Calculated properties

PBEsol predicts that orthorhombic InWN3 (Pmc2_1) has a first-shell N bond distance (max.) of 1.944 Å.

r²SCAN gives BaSrNH (Cm) (+1% biaxial strain in the (010) plane) a first-shell N bond distance (max.) of 2.797 Å and a strain along the (010) plane normal of -0.494 %.

r²SCAN+D3(BJ) predicts that triclinic C6Al2Cl10N2S4 (P-1) (at 2 GPa) has a first-shell N bond distance (max.) of 1.338 Å and a volumetric strain of -10.46 %.

HSE06+D3 gives monoclinic C8H4N2Se2 (P2_1/c) (at 0.5 GPa) a first-shell N bond distance (max.) of 1.382 Å and a volumetric strain of -4.213 %.